Calculated properties

Crystal; Space group; Case; Theory; Remark; Result; observed
Zn10S2TeSe7; P1, No. 1; close pair; hybrid DFT (HSE06); -; "lattice constant a 10.64 Å; lattice constant b 10.64 Å; lattice constant c 10.64 Å; shortest distance between the two Te atoms 4.034 Å"; -
Rh (rhodium); Fm-3m, No. 225; -; DFT (r2SCAN); -; lattice constant a 3.804 Å; a = 3.805 Å (fcc)
Au4ScCa3; P4/mmm, No. 123; -; DFT (r2SCAN); doubtful: the k-mesh, or the interpolation on it, may be too coarse; "lattice constant a 3.535 Å; lattice constant c 14.30 Å"; -
Pd4Ti3; I4/mmm, No. 139; -; DFT (r2SCAN); -; "lattice constant a 3.242 Å; lattice constant c 20.67 Å; density 8.704 g/cm³; mean distance to the nearest neighbour 2.632 Å; shortest distance between two atoms 2.603 Å"; -
BiIrTi6; Pm-3, No. 200; nickel replacing iridium (Ni(Ir)), 1 in 4; DFT (r2SCAN); -; "lattice constant a 5.129 Å; mean distance from the doped site to its 12 nearest neighbours 2.843 Å; change in volume per atom -0.318 %"; -
Bi2ZnSc6; P-62m, No. 189; -; DFT (r2SCAN); -; "lattice constant a 7.832 Å; lattice constant c 3.974 Å"; -
Zr3Se2Te4; P-3m1, No. 164; bismuth replacing zirconium (Bi(Zr)) (next to 6 Te), 1 in 12; r2SCAN+D3(BJ); -; "lattice constant a 3.943 Å; lattice constant c 19.76 Å; mean distance from the doped site to its 6 nearest neighbours 3.034 Å; change in volume per atom 1.992 %"; -
GaCr3C2; P6_3/mmc, No. 194; molybdenum replacing chromium (Mo(Cr)) (6-fold site), 1 in 24; DFT (PBEsol); -; "lattice constant a 2.873 Å; lattice constant c 17.04 Å; mean distance from the doped site to its 6 nearest neighbours 2.110 Å; change in volume per atom 1.137 %"; -
SnCdK2S4; I-42m, No. 121; -; hybrid DFT (HSE06); -; "lattice constant a 7.871 Å; lattice constant c 6.780 Å; density 3.460 g/cm³; mean distance to the nearest neighbour 2.661 Å; shortest distance between two atoms 2.409 Å"; SnCdK2S4 (monoclinic): density = 3.209 g/cm³ (X-ray density)
Ge2Bi2Te5; P1, No. 1; -; DFT (PBEsol); -; "lattice constant a 7.455 Å; lattice constant b 7.500 Å; lattice constant c 11.25 Å"; -
Al4Cu2Ag; R-3m, No. 166; zinc replacing aluminum (Zn(Al)) (next to 12 Al), 1 in 16; DFT (r2SCAN); -; "lattice constant a 2.785 Å; lattice constant c 46.14 Å; mean distance from the doped site to its 12 nearest neighbours 2.809 Å; change in volume per atom -0.241 %"; -
Sr4SbTe2Cl; I4/mmm, No. 139; -; hybrid DFT (HSE06); -; "lattice constant a 6.596 Å; lattice constant c 13.38 Å; density 4.351 g/cm³; mean distance to the nearest neighbour 3.273 Å; shortest distance between two atoms 3.230 Å"; -
SnPd9Hf2; P4/mmm, No. 123; zirconium replacing hafnium (Zr(Hf)), 1 in 4; DFT (r2SCAN); -; "lattice constant a 3.989 Å; lattice constant c 11.98 Å; mean distance from the doped site to its 12 nearest neighbours 2.816 Å; change in volume per atom 0.219 %"; -
NiAs-type SnIr; -; antimony replacing iridium (Sb(Ir)), 8.33% Sb; DFT (r2SCAN); -; "lattice constant a 4.105 Å; lattice constant c 5.513 Å; mean distance from the doped site to its 8 nearest neighbours 2.902 Å; change in volume per atom 3.634 %"; -
Sn3CoMn2; Cmmm, No. 65; bismuth replacing tin (Bi(Sn)) (site 2 of 2), 1 in 18; DFT (PBEsol); -; "lattice constant a 5.289 Å; lattice constant b 9.074 Å; lattice constant c 4.395 Å; mean distance from the doped site to its 6 nearest neighbours 2.705 Å; change in volume per atom 0.619 %"; -
BaMg2Ag4Zn; R-3m; -; DFT (r2SCAN); -; "lattice constant a 4.654 Å; lattice constant c 29.02 Å"; -
SnPbSTe; Cm, No. 8; -; hybrid DFT (HSE06); -; "lattice constant a 15.10 Å; lattice constant b 4.331 Å; lattice constant c 7.417 Å; density 6.701 g/cm³; mean distance to the nearest neighbour 2.828 Å; β of the conventional cell 97.09 °"; -
ZnCd3S2Se2; Cmm2, No. 35; -; DFT (r2SCAN); -; "lattice constant a 8.290 Å; lattice constant b 8.352 Å; lattice constant c 5.880 Å"; -
In3CuAg12; P4/mmm, No. 123; -; DFT (r2SCAN); -; "lattice constant a 4.218 Å; lattice constant c 15.94 Å"; -
AgMoCl6; R-3, No. 148; niobium replacing molybdenum (Nb(Mo)), 1 in 4; DFT (r2SCAN); -; "lattice constant a 6.220 Å; lattice constant c 17.19 Å; mean distance from the doped site to its 6 nearest neighbours 2.365 Å; change in volume per atom 1.596 %"; -
NdP; Fm-3m; -; DFT (PBEsol); -; lattice constant a 5.775 Å; a = 5.83 Å (NaCl type (B1))
La2In3Al; Fmmm; -; DFT (r2SCAN); -; "lattice constant a 7.947 Å; lattice constant b 9.759 Å; lattice constant c 16.91 Å"; -
ordered Cd0.25Hg0.75Te; P-4m2, No. 115; gallium replacing mercury (Ga(Hg)) (site 2 of 2), 1 in 12; DFT (r2SCAN); -; "lattice constant a 4.652 Å; lattice constant c 13.09 Å; mean distance from the doped site to its 4 nearest neighbours 2.713 Å; change in volume per atom -0.142 %"; -
Al3FeTi2; P6_3/mmc, No. 194; -; DFT (PBEsol); -; "lattice constant a 5.040 Å; lattice constant c 7.910 Å; density 4.439 g/cm³; mean distance to the nearest neighbour 2.577 Å; shortest distance between two atoms 2.453 Å"; -
Ba2AlNbO6; Fm-3m; Bi substituting for Nb, 1 in 4; DFT (r2SCAN); -; "lattice constant a 8.013 Å; mean distance from the doped site to its 6 nearest neighbours 2.093 Å; change in volume per atom 1.413 %"; -
ZnAuZr2; Fmmm, No. 69; -; DFT (PBEsol); -; "lattice constant a 5.937 Å; lattice constant b 5.981 Å; lattice constant c 8.250 Å; density 10.09 g/cm³; mean distance to the nearest neighbour 2.948 Å; mean distance from Zn to its 12 nearest neighbours 2.959 Å"; -
CdZnTe2; R3m; In substituting for Zn, 1 in 7; DFT (r2SCAN); -; "lattice constant a 4.527 Å; lattice constant c 22.11 Å; mean distance from the doped site to its 4 nearest neighbours 2.954 Å; change in volume per atom 2.755 %"; -
Cs2SiH6; Fm-3m; -; DFT (r2SCAN); -; lattice constant a 8.523 Å; -
Al2Ga2PAs3; Cm, No. 8; boron replacing gallium (B(Ga)) (site 1 of 3), 12.5% B; hybrid DFT (HSE06); -; "lattice constant a 11.13 Å; lattice constant b 7.879 Å; lattice constant c 9.649 Å; mean distance from the doped site to its 4 nearest neighbours 2.134 Å; change in volume per atom -3.037 %"; -
AlZr2; Cmcm, No. 63; -; DFT (r2SCAN); -; "lattice constant a 4.898 Å; lattice constant b 8.488 Å; lattice constant c 5.936 Å; density 5.638 g/cm³; mean distance to the nearest neighbour 2.874 Å; mean distance from Al to its 11 nearest neighbours 3.053 Å"; AlZr2 (phase not stated): density = 5.654 g/cm³ (X-ray density)
Sc2TiSnN; P4/mmm; In substituting for Sc, 1 in 12; DFT (r2SCAN); -; "lattice constant a 4.528 Å; lattice constant c 4.105 Å; mean distance from the doped site to its 2 nearest neighbours 2.366 Å; change in volume per atom 1.179 %"; -
HfMnAs2O8; I-4m2, No. 119; -; DFT (r2SCAN); not the ground state; "lattice constant a 6.750 Å; lattice constant c 6.133 Å"; -